Calculated properties

We ran r²SCAN+rVV10 with spin–orbit coupling on the Au adatom defect in free-standing monolayer GaSe (remark: such values missed their lab check) and found that its (+/0) defect level above the top of the valence band is 0.81 eV, its (+/0) defect level below the bottom of the conduction band is 1.76 eV, its (+1/0) charge transition level relative to the vacuum level is -5.25 eV, its (0/-) defect level above the top of the valence band is 2.11 eV, its (0/-) defect level below the bottom of the conduction band is 0.46 eV and its (0/-1) charge transition level relative to the vacuum level is -3.95 eV. When a Zn atom occupying a Ta lattice site ($\mathrm{Zn_{Ta}}$) in LiNbO3-type LiTaO$_{3}$ is calculated with DFT-HSE06 (remark: the host's gap is unsure), the (3+/2+) defect level above the top of the valence band is 0.49 eV and the (3+/2+) defect level below the bottom of the conduction band is 5.00 eV.